Computed values

Compound  Case  Method  Result
clean tungsten (110) surface  tetrakis(ethylmethylamido)hafnium adsorbed on a full inhibitor layer of butanethiol (bound by BuSH → C4H9* + S* + ½ H2; 2.7 per nm²), 1.48 nm² supercell  r2SCAN+rVV10  smallest separation between an H atom of the molecule and an S atom of an inhibitor 2.76 Å; elevation of the precursor's Hf above the highest non-hydrogen atom of the undisturbed layer 2.4 Å; net Bader charge of the adsorbed molecule 0.01 e
clean TiN(100)  bis(ethylcyclopentadienyl)ruthenium adsorbed on a full inhibitor layer of methanethiol (bound by MeSH → CH3S* + ½ H2; 6.2 per nm²), 1.78 nm² supercell  r2SCAN+rVV10  smallest separation between an H atom of the molecule and an S atom of an inhibitor 2.82 Å; elevation of the precursor's Ru above the highest non-hydrogen atom of the undisturbed layer 2.8 Å; net Bader charge of the adsorbed molecule 0.00 e